Within r²SCAN+rVV10, C7H4BClF3KO [No. 14] is found to have a B quadrupolar coupling constant CQ (absolute value) of 1.66 MHz, a maximum boron nuclear quadrupole resonance (NQR) frequency of 0.829 MHz, a Vzz(O) of -18.7 ×10²¹ V/m², an EFG asymmetry parameter η at the O site of 0.31, an O quadrupolar coupling constant CQ (absolute value) of 11.6 MHz and a maximum oxygen nuclear quadrupole resonance (NQR) frequency of 3.41 MHz.